Computed values

We ran optPBE-vdW on BaAg4Zn (P-6m2) and found that its density of states within about 0.4 eV of the Fermi energy is 0.426 states/eV per atom.
When a neutral phosphorus vacancy defect (site 5 of 5) in In6P5As (Pm) (supercell of 24 atoms) is calculated with HSE06 hybrid DFT, the computed largest eigenvalue gap in the neighborhood of the Fermi level is 0.373 eV and the computed E_LUMO − E_HOMO is 0.000 eV.
We ran MACE-MPA-0 (machine-learned potential) on the neutral hydrogen self-interstitial in hexagonal LaH3O3 (28-atom supercell, referenced to the pure elements) and found that its formation energy E_f is 0.39 eV.
When Co2Pt3Cu(101) (P4/mmm) (10.4 Å thick) is calculated with HSE06 hybrid DFT, the vacuum work function is 4.59 eV.